Calculated properties

According to HSE06 on r2SCAN geometries, an O atom (bonded to 2 In and 1 Zn at 1.89 to 2.10 Å) in a-InGaZnO4 at a low density of 4.75 g/cm³ (defect-free, quenched sample 2) (remark: such values missed their lab check; a learned potential made the glass) has an oxygen-17 quadrupolar coupling C_Q of 3.11 MHz.